DFT results

SiHBr$_{2}$(ads) → SiBr$_{2}$(ads) + H(ads) on HfSi(210) (Si termination, b < c < a setting) by harmonic transition-state theory on optB88-vdW//rev-vdW-DF2 (remark: the same calculation in rev-vdW-DF2 missed its lab check on barriers) => log10 of the forward rate coefficient in s⁻¹ at 200 °C 3.6, log10 of the forward rate coefficient in s⁻¹ at 300 °C 5.3, log10 of the forward rate coefficient in s⁻¹ at 400 °C 6.5, log10 of the site-normalized backward rate constant in s⁻¹ at unit coverages, 300 °C 6.6
dissociation step *CCHCHCO → *CHCHC + *CO on the (100) facet of Ir by harmonic transition-state theory on RPBE//rev-vdW-DF2 => log10 of the forward rate coefficient in s⁻¹ at 200 °C 5.5, log10 of the forward rate coefficient in s⁻¹ at 300 °C 6.9, log10 of the forward rate coefficient in s⁻¹ at 400 °C 7.9, log10 of the site-normalized backward rate constant in s⁻¹ at unit coverages, 300 °C -1.4